[DFT-r2SCAN] GeSi3 [P3m1]: calculated Eg^dir = 1.012 eV